First-principles data

crystal & case & functional & remark & lowest segregation energy relative to an interstitial site in bulk MoSi$_2$ (negative = favored) [eV] \\
\hline
interstitial N at the coincidence interface of tetragonal MoSi2(110) with β-Si3N4(0001) & Γ = 1/0.53 atoms/nm², 3:1 interface supercell, twisted by 29.9°, Si$_3$N$_4$ lattice strained 3.1% and 2.8% & RPBE & not checked against measurements; an idealized interface, with no sites tried inside the Si3N4 & -3.89 \\